DFT results

Compound  Symmetry  Method  a-axis length [Å]  Unit-cell parameter c [Å]  Volumetric mass density [g/cc]  ⟨dNN⟩ [Å]  Minimum atomic pair distance r_min [Å]
RbK2Bi  P-6m2, hexagonal  r2SCAN  6.231  11.26  3.269  3.671  3.597